HISS predicts that a near-interface Ge dangling bond with three Ge back-bonds at HfO$_{2}$/Ge(001) (0.6 Å deep in Ge, interface 2, bottom Ge(001)/HfO$_{2}$ interface) (remark: one site in one model; one charge is only metastable; the same calculation in HSE06 failed its lab check on Si and SiC) has a transition level above valence band of Ge (+1/0) of -0.16 eV.
hybrid DFT (HSE06) gives near-interfacial oxygen vacancy in the GeO$_{2}$/Ge(001) system (d = 0.1 Å from interface 2 into a-GeO$_{2}$, local coordination 2 × Ge) (remark: one site in one model; a metastable level; this method missed its lab check) a transition level above valence band of Ge (-1/-2) of 0.63 eV, a transition level below conduction band of Ge (-1/-2) of 0.03 eV, a transition level above valence band of amorphous GeO2 (-1/-2) of 3.80 eV and a transition level below conduction band of amorphous GeO2 (-1/-2) of 1.38 eV.